We ran r2SCAN+rVV10 on GeSiSe4 (space group P-42m) (orbitals: Ge Se Si) and found that its share of Si p at the bottom of a free layer's empty states is 0.00 %.